Computed values

## O vacancy with 2 added H atoms near the monoclinic HfO2(001)/amorphous SiO2 interface, 6.2 Å into the a-SiO2 from interface 1
r2SCAN meta-GGA results
remark: one site in one model; not checked against measurements
binding energy of 2 H relative to free atoms (positive = bound), in charge state 0 before and after: 5.17 eV
binding energy (positive if bound) relative to 2 free H atoms (Fermi level at mid-gap of monoclinic HfO2): 5.17 eV
binding energy (positive if bound) relative to 2 free H atoms (Fermi level at the CBM of monoclinic HfO2): 5.17 eV